DFT results

SnGa4Au3Ca2 in P-4m2, no. 115 by DFT-r2SCAN => ⟨q_Bader⟩(Ca) 1.45 e, ⟨q_Bader⟩(Au) -1.23 e, ⟨q_Bader⟩(Ga) 0.19 e, ⟨q_Bader⟩(Sn) 0.02 e
Nb14RuPd in Cmmm by DFT-r2SCAN => ⟨q_Bader⟩(Nb) 0.19 e, ⟨q_Bader⟩(Ru) -1.36 e, ⟨q_Bader⟩(Pd) -1.28 e
Pt7Pd2Ca3 in R-3m, no. 166 by DFT-r2SCAN => ⟨q_Bader⟩(Ca) 1.45 e, ⟨q_Bader⟩(Pd) -0.21 e, ⟨q_Bader⟩(Pt) -0.56 e
PuKRbF6 in P-31c, no. 163 by r2SCAN+U => ⟨q_Bader⟩(Rb) 0.93 e, ⟨q_Bader⟩(K) 0.91 e, ⟨q_Bader⟩(Pu) 2.72 e, ⟨q_Bader⟩(F) -0.76 e
TaMoPt2 in P4/mmm by DFT-r2SCAN => ⟨q_Bader⟩(Ta) 1.41 e, ⟨q_Bader⟩(Mo) 0.58 e, ⟨q_Bader⟩(Pt) -0.99 e
bismuth tungstate in C2/m, no. 12 by DFT-r2SCAN => ⟨q_Bader⟩(Bi) 2.03 e, ⟨q_Bader⟩(W) 3.12 e, ⟨q_Bader⟩(O) -1.19 e
RhMn3Hf4 in P2/m, no. 10 by DFT-r2SCAN => ⟨q_Bader⟩(Hf) 1.03 e, ⟨q_Bader⟩(Mn) -0.76 e, ⟨q_Bader⟩(Rh) -1.85 e
Sc2Mn4Zn3C3 in C2/c by DFT-r2SCAN => ⟨q_Bader⟩(Sc) 1.63 e, ⟨q_Bader⟩(Mn) 0.72 e, ⟨q_Bader⟩(Zn) -0.52 e, ⟨q_Bader⟩(C) -1.53 e
KRb2At3 in P-3m1, no. 164 by r2SCAN+rVV10 => ⟨q_Bader⟩(Rb) 0.81 e, ⟨q_Bader⟩(K) 0.82 e, ⟨q_Bader⟩(At) -0.81 e
Yb2CdO6S in P-1, no. 2 by DFT-r2SCAN => ⟨q_Bader⟩(Yb) 1.90 e, ⟨q_Bader⟩(Cd) 0.67 e, ⟨q_Bader⟩(S) 4.11 e, ⟨q_Bader⟩(O) -1.43 e
Sn3InZr12 in P4/mmm, no. 123 by DFT-r2SCAN => ⟨q_Bader⟩(Zr) 0.55 e, ⟨q_Bader⟩(In) -1.50 e, ⟨q_Bader⟩(Sn) -1.69 e
BiInNi2Zr2 in I-42d, no. 122 by DFT-r2SCAN => ⟨q_Bader⟩(Zr) 1.52 e, ⟨q_Bader⟩(Ni) -1.09 e, ⟨q_Bader⟩(In) -0.29 e, ⟨q_Bader⟩(Bi) -0.57 e